Compound, Space group, Case, Theory, Remark, Result, experimental value
titanium aluminide, -, "(110)-oriented film, film thickness ~10 Å, {100}-oriented with respect to the parent cubic axes, Co in place of the outermost Al", GGA-PBE, -, density of states within about 0.2 eV of the Fermi level 1.253 states/eV per atom; spin polarisation near the Fermi level 9.16 %; largest spin moment on one atom 0.638 μB, -
CuNi₃, Pm-3m, -, r²SCAN, doubtful, magnetic moment 0.42 μB per atom, -
Pt₃PdGeSi₃, Pm, "antimony substituting for silicon (Sb_Si) (next to 1 Pd, 5 Pt and 2 Si), substituted fraction x = 1/12", GGA-PBEsol, -, substitution energy 1.26 eV, -
ferroelectric lithium tantalate, R3c, -, PBE0@PBE, -, calculated smallest direct gap 6.281 eV, smallest direct gap = 4.9 eV (298 K)